Simulation summary

We ran r2SCAN on PrPdZn (space group P-62m) and found that its mean Bader basin volume (Pr) is 20.9 Å³, its mean Bader basin volume (Pd) is 24.3 Å³ and its mean Bader basin volume (Zn) is 18.5 Å³.

We ran r2SCAN on tetragonal RhRuNbGe (space group I-4m2) and found that its formation energy is -0.47 eV/atom.

We ran r2SCAN on ScMn4P2 (space group P42/mnm) and found that its magnetic moment is 0.00 μB/atom.

When rhombohedral Bi<sub>3</sub>La<sub>8</sub>AsTe<sub>4</sub> (space group R-3m) is calculated with r2SCAN+rVV10, the quadrupole coupling size (As) is 6.45 MHz and the highest NQR line (As) is 3.22 MHz.

When monoclinic Zr<sub>6</sub>C<sub>3</sub>ON<sub>2</sub> (space group C2/m) is calculated with r2SCAN, the volume is 12.6 Å³/atom.

When NbFeCaSrO6 (space group F-43m) is calculated with r2SCAN+U, the density is 5.00 g/cm³.

We ran r2SCAN on tetragonal PtMnCaGe<sub>2</sub> (space group I-4m2) and found that its shear modulus is 49.6 GPa, its Young's modulus is 127 GPa, its Poisson ratio is 0.28, its density is 7.86 g/cm³, its hydrostatic bulk modulus is 93.6 GPa and its universal anisotropy index is 0.10.

When monoclinic PbKCs<sub>2</sub>F<sub>8</sub> (space group P2/m) is calculated with r2SCAN, the effective density of valence states at 300 K is 4.1e+20 per cm³, the distance to the next valence band of its spin is 0.05 eV and the distance to the valence top of the other spin is 0.13 eV.

When Zr2AgAl2 (space group P4/mbm) is calculated with r2SCAN, the elastic constant (C11) is 186 GPa, the elastic constant (C12) is 84.4 GPa, the elastic constant (C13) is 76.6 GPa, the elastic constant (C33) is 177 GPa, the elastic constant (C44) is 105 GPa and the elastic constant (C66) is 75.7 GPa.

We ran r2SCAN+rVV10 on orthorhombic La<sub>4</sub>CaAs<sub>5</sub> (space group Immm) and found that its wavelength (dip in reflectance) is 610 nm and its reflectance (dip in reflectance) is 27 %.

When V3Rh2Pd3 (space group Immm) is calculated with r2SCAN, the states at the Fermi level per eV per atom of its element (V 3d) is 1.15, the states at the Fermi level per eV per atom of its element (Rh 4d) is 0.51 and the states at the Fermi level per eV per atom of its element (Pd 4d) is 0.29.

When Cu6OF11 (space group P1) is calculated with r2SCAN, the energy above hull is 39 meV/atom, the cohesive energy is 3.68 eV/atom and the density is 5.00 g/cm³.